HSE06 with spin–orbit coupling gives positive charge carriers (holes) in Ba4MgSi2N6 (#70) a thermoelectric power at 600 K and a carrier density of 1e+18 cm⁻³ of 764 μV/K, a thermoelectric power at 600 K and a carrier density of 1e+19 cm⁻³ of 565 μV/K, a thermoelectric power at 600 K and a carrier density of 1e+20 cm⁻³ of 367 μV/K and a thermoelectric power at 600 K and a carrier density of 1e+21 cm⁻³ of 169 μV/K. r2SCAN gives Sm3MnGaS7 (#173) a Ga–S nearest-neighbor distance of 2.24 angstrom, a Mn–S nearest-neighbor distance of 2.52 angstrom and a Sm–S nearest-neighbor distance of 2.81 angstrom. r²SCAN+rVV10 predicts that ordered BaTe0.5S0.5 (#194) (T = 600 K) has an intragrain lattice thermal conductivity along a for a grain size of 100 nm of 0.99 W/(m K), a κ_L ∥ b (within one 100 nm grain) of 0.99 W/(m K) and a c-axis κ_ph within one 100 nm crystallite of 1.1 W/(m K). r2SCAN gives BiCu3Se4 (Pmn21) a root-mean-square displacement of selenium atoms along a at 298 K of 0.142 angstrom, an rms displacement of Se along the b axis at 298 K of 0.138 angstrom and a root mean square atomic displacement (Se, ∥ c, 298 K) of 0.135 angstrom. HSE06 with spin–orbit coupling gives positive charge carriers (holes) in ordered Mg0.5Hg0.5S (#115) a thermoelectric power at 600 K and a carrier density of 1e+18 cm⁻³ of 686 μV/K, a thermoelectric power at 600 K and a carrier density of 1e+19 cm⁻³ of 488 μV/K, a thermoelectric power at 600 K and a carrier density of 1e+20 cm⁻³ of 296 μV/K and a thermoelectric power at 600 K and a carrier density of 1e+21 cm⁻³ of 138 μV/K. HSE06 gives La2Hf2O5Se2 (#139) a high-frequency dielectric constant of 4.96, a refractive index of 2.23, a refractive index anisotropy (Δn) of 0.109, a reflectance in the transparent region below the gap of 0.144 and an electronic polarizability of 27.7 Å³ per formula unit. r²SCAN+U gives BaCr2O4 (#59) (T = 300 K) a heat-carrier mean free path (median) of 25 nm, a median heat-carrier speed of 3.7 km/s and a τ_median of heat-conducting phonons of 6.0 ps. r²SCAN+rVV10 predicts that Zn2P2Se6 (#148) (T = 300 K) has a heat-carrier mean free path (median) of 18 nm, a median heat-carrier speed of 2.1 km/s and a τ_median of heat-conducting phonons of 8.3 ps.